Calculated properties

InAlTe3 (R-3), Sn substituting for Al, 1 in 6 by rev-vdW-DF2 → density of states within about 0.4 eV of the Fermi level 0.160 states/eV per atom
SnMoS₂Se₂ (No. 156) by rSCAN → density of states within about 0.4 eV of the Fermi level 0.169 states/eV per atom
TaNb₅CN₂ (No. 8) by r²SCAN → density of states within about 0.4 eV of the Fermi level 0.342 states/eV per atom, energy of mixing from Ta6CN2 and Nb6CN2 in the P-31m structure -2.405 meV/atom
Pd4SiGe3 (I4mm) by r²SCAN → density of states within about 0.4 eV of the Fermi level 0.245 states/eV per atom
WSnS₂Se₂ (No. 156) by revPBE → density of states within about 0.4 eV of the Fermi level 0.238 states/eV per atom
MgAlB₄ (No. 71) by revTPSS → density of states within about 0.4 eV of the Fermi level 0.139 states/eV per atom
Ba₅Si₃ (No. 130), Ba-site La (LaBa) (13-fold site), substitution level 1/20 by revPBE → density of states within about 0.4 eV of the Fermi level 0.614 states/eV per atom
face-centered cubic Ru, Al at a substitutional site (AlRu), substitution level 1/27 by GGA-PBE → density of states within about 0.4 eV of the Fermi level 1.075 states/eV per atom
TiPtSe₂Te₂ (No. 164) by r²SCAN → density of states within about 0.4 eV of the Fermi level 0.470 states/eV per atom, spin polarisation near the Fermi level 38.96 %, largest spin moment on one atom 0.317 μB
W₂MoReSe₇S, nanosheet by r²SCAN (remark: doubtful: a missing or small moment may come from starting with too little spin, or none) → density of states within about 0.4 eV of the Fermi level 0.350 states/eV per atom
AlCu (No. 166) by PBE+D3(BJ) → density of states within about 0.4 eV of the Fermi level 0.327 states/eV per atom
PdNi (No. 166), Pd-site In (InPd), In doping level: 25% by LDA → density of states within about 0.4 eV of the Fermi level 1.276 states/eV per atom, spin polarisation near the Fermi level -35.25 %, largest spin moment on one atom 0.445 μB
TiPt₃Si₄ (No. 6), neutral Pt monovacancy (VPt) (site 1 of 3), supercell of 32 atoms by GGA-PBEsol → density of states within about 0.4 eV of the Fermi level 0.498 states/eV per atom
TiMoSe₄ (No. 187), Se-site As (AsSe) (next to 3 Mo), As doping level: 6.25% by RPBE → density of states within about 0.4 eV of the Fermi level 0.412 states/eV per atom
face-centered cubic Co, neutral interstitial N atom (Nᵢ), supercell of 27 atoms by GGA-PBEsol → density of states within about 0.4 eV of the Fermi level 1.127 states/eV per atom, spin polarisation near the Fermi level -50.89 %, net spin moment of the cell 39.56 μB, largest spin moment on one atom 1.683 μB
MoReS₂Te₂ (No. 44), S-site Sb (SbS) (next to 2 Mo and 1 Re), Sb doping level: 25% by LDA → density of states within about 0.4 eV of the Fermi level 0.513 states/eV per atom
VTaC₂ (No. 166), Ta-site Nb (Nb_Ta), substitution level 1/7 by AM05 → density of states within about 0.4 eV of the Fermi level 0.410 states/eV per atom
AgPb₃ (No. 225) by GGA-PBE → density of states within about 0.4 eV of the Fermi level 0.602 states/eV per atom, highest zone-centre vibration of the computed cell 65.74 cm⁻¹
YB2C2 (C2/m), neutral Y vacancy, 30-atom cell by GGA-PBE → density of states within about 0.4 eV of the Fermi level 0.106 states/eV per atom
LiLaSnP₂ (No. 47) by GGA-PBEsol → density of states within about 0.4 eV of the Fermi level 0.312 states/eV per atom, shear modulus (Hill average) 25.45 GPa, Young's modulus (Hill average) 67.66 GPa, Poisson's ratio (Hill average) 0.329
HfPtSe₂Te₂ (No. 156) by r2SCAN+D3(BJ) → density of states within about 0.4 eV of the Fermi level 0.142 states/eV per atom
β-tin Si by LDA → density of states within about 0.4 eV of the Fermi level 0.349 states/eV per atom
SnGe6Si (P3m1), Al substituting for Sn, 1 in 4 by r2SCAN+rVV10 (remark: doubtful) → density of states within about 0.4 eV of the Fermi level 0.075 states/eV per atom
Hf₂ZrC₃ (No. 164), Zr-site W (WZr), substitution level 1/4 by LDA → density of states within about 0.4 eV of the Fermi level 0.206 states/eV per atom
WTiMoS₆ (No. 156), neutral W monovacancy (VW), supercell of 36 atoms by r2SCAN+D3(BJ) → density of states within about 0.4 eV of the Fermi level 0.356 states/eV per atom
PdCuSi2Ge2 (R3m) by GGA-PBE → density of states within about 0.4 eV of the Fermi level 0.350 states/eV per atom
Hf₃CN₂ (No. 164), (0001) biaxial strain ε = +0.8% (a {111} plane of the underlying cubic structure) by LDA → density of states within about 0.4 eV of the Fermi level 0.272 states/eV per atom
HfTa₂C₃ (No. 164), Ta-site W (WTa), substitution level 1/8 by revTPSS → density of states within about 0.4 eV of the Fermi level 0.294 states/eV per atom
BaAl₂P₂ (No. 194), P-site As (AsP), substitution level 1/12 by GGA-PBE → density of states within about 0.4 eV of the Fermi level 0.099 states/eV per atom
Al7Ga (Fm-3m) by GGA-PBEsol → density of states within about 0.4 eV of the Fermi level 0.391 states/eV per atom, energy of mixing from Al and Ga in the Fm-3m structure 5.337 meV/atom
marcasite FeTe₂ (No. 58) by r²SCAN → density of states within about 0.4 eV of the Fermi level 0.129 states/eV per atom
ordered PtS₀.₄Se₁.₆ (No. 164), Se-site Sb (SbSe) (site 2 of 4), Sb doping level: 3.12% by GFN1-xTB (tight binding) → density of states within about 0.4 eV of the Fermi level 0.332 states/eV per atom